| crystal | symmetry | system | functional | frequency of the lowest Γ-point optical mode (negative values denote imaginary frequencies) [cm^-1] |
|---|---|---|---|---|
| PbCdCl₄ | P4/mmm | - | PET-MAD-S 1.6 (machine-learned potential) | -86.63 |
| zincblende cadmium(II) telluride | - | biaxial ε∥ = +1.5%, (001) plane | LDA | 146.8 |
| ZrSi₅N₈ | Pm | - | GFN1-xTB (tight binding) | 64.97 |
| fluorite-type Al2Cu | Fm-3m | - | r2SCAN | 268.7 |